{"formula": "cubic BZO", "case": "under 6 GPa", "xc": "GLLB-SC", "calculated band gap [eV]": 6.22, "observed": "BaZrO3 (cubic perovskite, Pm-3m) at ambient pressure: band gap 5.3 eV"}
{"formula": "Ge3Si", "sg": "P-6m2", "xc": "GGA-PBE", "calculated band gap [eV]": 0.00}
{"formula": "SiO2 (silicon dioxide)", "sg": "P6322", "case": "ε_biax = +1.2% in the (0001) plane", "xc": "rSCAN", "calculated band gap [eV]": 5.95, "observed": "unstrained SiO2 (phase not stated): band gap 9.0 eV (indirect)"}
{"formula": "Sn3GeSi2N8", "sg": "Pm", "case": "uniaxial [001] strain of +2%, laterally clamped", "xc": "GGA-PBE", "calculated band gap [eV]": 0.88}